DFT results

r2SCAN+rVV10 with HSE06 band edges predicts that ruthenium aluminide (110)/beryllium oxide (10−10) (wurtzite structure) has an n-type SBH of 5.18 eV.
r2SCAN+rVV10 gives titanium nitride (001)/TaN-terminated tantalum nitride (0001) (ε-TaN structure) a work of separation of 2.09 J/m^2, a work of adhesion (lesser of the work of separation and twice the metal surface energy) of 2.09 J/m^2, a Young–Dupré contact angle of 80 ° and an equilibrium interfacial distance d0 of 2.09 angstrom.
r²SCAN gives the a-Al2O3–largely disordered thallium interface, with 2 interfacial O atoms per nm² (remark: a learned potential made the glass) a Φm,vac (separated metal slab) of 4.001 eV and an unrelaxed interfacial separation energy per unit area of 1.527 J/m^2.
HSE06 + SOC predicts that the Al0.75In0.25As/In0.5625Al0.125Ga0.3125As0.5P0.5 heterojunction grown on AlP0.5625Sb0.4375(001) has a CBO (second layer − the first layer) of -0.462 eV, a VBO (first layer − the second layer) of -0.120 eV, a calculated band gap Eg of the first layer of 1.929 eV and a calculated band gap Eg of the second layer of 1.347 eV.